Simulation summary

According to hybrid DFT (HSE06), Ag3P2O7 (Imma) has a calculated minimum direct band gap of 1.27 eV.
According to hybrid DFT (HSE06), tetragonal LiMg4V3O12 (I-42d, #122) has a calculated minimum direct band gap of 4.98 eV and a calculated Eg^SOC of 4.93 eV.
At the GW (G0W0 from r2SCAN) level, Ba3(AsO4)2 (R-3m) shows a calculated minimum direct band gap of 7.53 eV, a QP weight at the VBM of 0.78, a CBM quasiparticle weight Z of 0.84, a calculated Eg^SOC of 7.32 eV and a calculated smallest direct gap including spin–orbit coupling (SOC) of 7.53 eV.
At the hybrid DFT (HSE06) level, orthorhombic Cu3ScO6 (Cmmm, #65) shows a calculated minimum direct band gap of 1.81 eV.
According to hybrid DFT (HSE06), Ce2HfTiN5 (Cmc21) has a calculated minimum direct band gap of 0.62 eV.
At the hybrid DFT (HSE06) level, cubic LiBaCl3 (Pm-3m, #221) shows a calculated minimum direct band gap of 5.64 eV and a calculated Eg^SOC of 5.53 eV.
According to r2SCAN+U, Fr2NaPuI6 (Fm-3m) has a calculated minimum direct band gap of 1.90 eV and a calculated Eg^SOC of 1.62 eV.
According to hybrid DFT (HSE06), orthorhombic K5SbO4F2 (Amm2, #38) has a calculated minimum direct band gap of 4.82 eV, a calculated Eg^SOC of 4.83 eV and a calculated smallest direct gap including spin–orbit coupling (SOC) of 4.83 eV.
At the hybrid DFT (HSE06) level, monoclinic AgAuI2Cl2 (C2/c, #15) shows a calculated minimum direct band gap of 1.67 eV, a calculated Eg^SOC of 1.41 eV and a calculated smallest direct gap including spin–orbit coupling (SOC) of 1.52 eV.
At the hybrid DFT (HSE06) level, WCr2Si6 (C222) shows a calculated minimum direct band gap of 1.35 eV, a calculated Eg^SOC of 1.13 eV and a calculated smallest direct gap including spin–orbit coupling (SOC) of 1.34 eV.
At the r2SCAN+rVV10 level, (H3O)Ag(HSO4)2 (P21/c) shows a calculated minimum direct band gap of 4.07 eV.
According to hybrid DFT (HSE06), rhombohedral AcAg(SeO3)2 (R-3, #148) has a calculated minimum direct band gap of 5.26 eV, a calculated Eg^SOC of 5.10 eV and a calculated smallest direct gap including spin–orbit coupling (SOC) of 5.23 eV.
According to hybrid DFT (HSE06), rhombohedral AlGeTe (R-3m, #166) has a calculated minimum direct band gap of 1.26 eV, a calculated Eg^SOC of 1.19 eV and a calculated smallest direct gap including spin–orbit coupling (SOC) of 1.19 eV.
According to hybrid DFT (HSE06), monoclinic SrPuO2Cl (P21/m, #11) has a calculated minimum direct band gap of 2.24 eV.
According to hybrid DFT (HSE06), Tl2MgUTe4 (P2/m) has a calculated minimum direct band gap of 1.29 eV.
According to hybrid DFT (HSE06), tetragonal RbK2RuO4 (I-4, #82) has a calculated minimum direct band gap of 2.35 eV.